{"compound": "ErY3Cu4Ge4", "space_group": "P63mc", "method": "r2SCAN", "volume [Å³ per atom]": 18.9}
{"compound": "BaGa4C5", "space_group": "P21/m", "method": "r²SCAN+rVV10", "energy above competing phases [meV/atom]": 56, "cohesive energy [eV/atom]": 5.50, "states at Fermi level [per eV per atom]": 0.18}
{"compound": "orthorhombic Al2MgS4", "space_group": "Pna21", "method": "r²SCANh", "energy of formation [eV per atom]": -1.42}
{"compound": "La2PtBiSb", "space_group": "P3m1", "method": "r²SCAN+D4", "net moment [μB per atom]": 0.00}
{"compound": "NaMgAlIrO6", "space_group": "R3", "method": "r²SCAN+rVV10", "calculated band gap [eV]": 0.66}
{"compound": "B2SeS2", "space_group": "Cc", "method": "r²SCAN+rVV10", "energy of formation [eV per atom]": -0.30}
{"compound": "orthorhombic Sc21Ge13Si", "space_group": "Cmme", "system": "no spin", "method": "r2SCAN", "density [g/cm³]": 4.55, "cohesive energy [eV/atom]": 4.89, "states at Fermi level [per eV per atom]": 0.498}
{"compound": "Mn4Rh3Pt", "space_group": "P4/mmm", "method": "r2SCAN", "shear modulus [GPa]": 86, "Young's modulus [GPa]": 222}